Relaxed structures from a DFT study of these cases:
- interstitial C in Ta2Si (I4/mcm)
- off-center C on Ta's site in Ta2Si (I4/mcm)
- C on Si's site in Ta2Si (I4/mcm)

They can include metastable forms and reference structures, such as a clean host or a free molecule. Learned potentials proposed many of the starting structures, and made any amorphous part.

A periodic cell (CSi64Ta127), relaxed in r2SCAN:
192
Lattice="-12.3327 0 -10.1034 0 -12.3327 10.1034 -12.3327 0 10.1034" pbc="T T T"
Si -12.281 -0.079 -8.857
Ta -11.329 -2.07 -5.067
Ta -14.409 -1.006 -5.058
Ta -8.246 -1.004 -5.053
Ta -13.338 -4.093 -5.047
Si -12.325 -6.167 -3.777
Si -15.416 -3.077 -3.786
Si -9.251 -3.082 -3.795
Si -18.496 -0.003 -3.784
Si -6.168 0.001 -3.795
Ta -10.242 -7.18 -2.504
Ta -14.412 -5.155 -2.526
Ta -11.322 -4.083 -2.53
Ta -19.516 -2.066 -2.5
Ta -13.34 -2.071 -2.529
Ta -7.177 -2.073 -2.529
Ta -16.425 -1.001 -2.517
Ta -10.258 -1.006 -2.537
Si -12.341 -6.148 -1.274
Si -15.419 -3.08 -1.263
Si -9.249 -3.078 -1.266
Si -18.513 0.001 -1.257
Si -12.329 0 -1.267
Si -6.172 0 -1.266
Ta -13.411 -10.272 0
C -11.316 -10.266 0
Ta -11.31 -8.171 0
Ta -14.403 -7.179 0
Ta -8.259 -7.195 0
Ta -16.427 -5.155 0
Ta -10.246 -5.151 0
Ta -19.508 -4.085 0
Ta -13.343 -4.08 0
Ta -7.179 -4.087 0
Ta -17.497 -2.074 0
Ta -11.325 -2.073 0
Ta -5.163 -2.071 0
Ta -14.402 -1.006 0
Ta -8.248 -1.002 0
Ta -2.054 -0.991 0
Ta -20.689 -0.893 0
Si -9.17 -9.301 1.247
Si -15.435 -9.241 1.274
Si -18.502 -6.163 1.263
Si -6.171 -6.163 1.262
Si -12.341 -6.148 1.274
Si -21.583 -3.069 1.257
Si -15.419 -3.08 1.263
Si -9.249 -3.078 1.266
Si -3.086 -3.079 1.262
Si -18.513 0.001 1.257
Si -12.329 0 1.267
Si -6.172 0 1.266
Ta -11.28 -10.302 2.305
Ta -14.402 -11.34 2.504
Ta -13.319 -8.263 2.533
Ta -7.159 -8.223 2.546
Ta -16.427 -7.17 2.526
Ta -10.242 -7.18 2.504
Ta -4.086 -7.174 2.53
Ta -20.581 -5.157 2.517
Ta -14.412 -5.155 2.526
Ta -8.241 -5.157 2.532
Ta -2.076 -5.164 2.53
Ta -17.494 -4.088 2.53
Ta -11.322 -4.083 2.53
Ta -5.161 -4.088 2.529
Ta -19.516 -2.066 2.5
Ta -13.34 -2.071 2.529
Ta -7.177 -2.073 2.529
Ta -1.026 -2.091 2.546
Ta -22.581 -1.02 2.526
Ta -16.425 -1.001 2.517
Ta -10.258 -1.006 2.537
Ta -4.092 -1.008 2.532
Si -12.325 -12.319 3.762
Si -15.415 -9.258 3.777
Si -9.263 -9.257 3.762
Si -18.505 -6.166 3.786
Si -12.325 -6.167 3.777
Si -6.16 -6.158 3.796
Si -21.58 -3.086 3.784
Si -15.416 -3.077 3.786
Si -9.251 -3.082 3.795
Si -3.091 -3.09 3.796
Si -18.496 -0.003 3.784
Si -6.168 0.001 3.795
Ta -16.42 -11.325 5.048
Ta -10.263 -11.32 5.03
Ta -13.334 -10.255 5.025
Ta -7.179 -10.253 5.037
Ta -17.489 -8.244 5.047
Ta -11.327 -8.248 5.025
Ta -14.402 -7.18 5.035
Ta -8.243 -7.173 5.046
Ta -16.422 -5.16 5.042
Ta -10.257 -5.162 5.048
Ta -19.508 -4.088 5.044
Ta -13.338 -4.093 5.047
Ta -17.494 -2.074 5.044
Ta -19.512 -10.253 5.067
Ta -5.157 -8.244 5.057
Ta -20.576 -7.173 5.058
Ta -2.07 -7.18 5.068
Ta -22.59 -5.162 5.055
Ta -4.089 -5.16 5.062
Ta -7.176 -4.088 5.06
Ta -11.329 -2.07 5.067
Ta -5.162 -2.074 5.06
Ta -14.409 -1.006 5.058
Ta -8.246 -1.004 5.053
Si -12.331 -12.328 6.299
Si -21.596 -9.257 6.342
Si -15.408 -9.251 6.307
Si -9.254 -9.251 6.299
Si -3.082 -9.258 6.326
Si -18.492 -6.158 6.308
Si -12.331 -6.174 6.307
Si -6.172 -6.166 6.317
Si -15.424 -3.09 6.308
Si -9.247 -3.086 6.319
Ta -20.562 -11.334 7.578
Ta -14.401 -11.327 7.569
Ta -8.243 -11.324 7.567
Ta -2.069 -11.34 7.599
Ta -17.487 -10.254 7.578
Ta -11.32 -10.262 7.573
Ta -5.167 -10.26 7.573
Ta -0.987 -8.263 7.57
Ta -19.492 -8.223 7.558
Ta -13.333 -8.25 7.57
Ta -7.178 -8.243 7.574
Ta -16.418 -7.174 7.574
Ta -10.255 -7.181 7.569
Ta -4.094 -7.17 7.578
Ta -20.574 -5.157 7.572
Ta -14.408 -5.164 7.574
Ta -8.249 -5.157 7.587
Ta -17.494 -4.088 7.574
Ta -11.328 -4.095 7.578
Ta -5.161 -4.088 7.574
Ta -13.359 -2.091 7.558
Ta -16.425 -1.008 7.572
Ta -10.248 -1.02 7.578
Ta -23.613 -10.302 7.799
Si -15.408 -9.253 8.838
Si -9.25 -9.253 8.836
Si -3.102 -9.241 8.829
Si -18.504 -6.163 8.842
Si -12.329 -6.174 8.838
Si -6.169 -6.163 8.84
Si -15.419 -3.079 8.842
Si -9.25 -3.069 8.846
Si -21.503 -9.301 8.857
Si -12.281 -0.079 8.857
Ta -16.422 -11.334 10.103
Ta -10.258 -11.324 10.103
Ta -4.098 -11.336 10.103
Ta -13.336 -10.259 10.103
Ta -7.176 -10.257 10.103
Ta -19.418 -10.236 10.103
Ta -17.475 -8.228 10.103
Ta -11.323 -8.246 10.103
Ta -5.17 -8.239 10.103
Ta -14.403 -7.18 10.103
Ta -8.243 -7.18 10.103
Ta -16.423 -5.159 10.103
Ta -10.248 -5.16 10.103
Ta -13.354 -4.107 10.103
Ta -11.346 -2.164 10.103
Si -15.408 -9.253 11.368
Si -9.25 -9.253 11.371
Si -12.329 -6.174 11.368
Ta -20.562 -11.334 12.629
Ta -14.401 -11.327 12.638
Ta -8.243 -11.324 12.64
Ta -17.487 -10.254 12.629
Ta -11.32 -10.262 12.634
Ta -5.167 -10.26 12.634
Ta -13.333 -8.25 12.637
Ta -7.178 -8.243 12.633
Ta -10.255 -7.181 12.638
Ta -11.328 -4.095 12.629
Si -12.331 -12.328 13.907
Si -15.408 -9.251 13.9
Si -9.254 -9.251 13.907
Si -12.331 -6.174 13.9
Ta -16.42 -11.325 15.159
Ta -10.263 -11.32 15.177
Ta -13.334 -10.255 15.182
Ta -11.327 -8.248 15.182
Si -12.325 -12.319 16.445
